First-principles data

Formula  Symmetry  Functional  Formation energy from the elements [eV atom⁻¹]
Sr4SbAs  P4/mmm  DFT (LDA)  -0.9
YNi₂GeAs  I4mm  DFT-HSE06  -0.9
Ta₂TiWC₂  P3m1  rSCAN  -0.6
ordered YAgTe₀.₅S₀.₅Se  Cm  r2SCAN+SOC  -1.4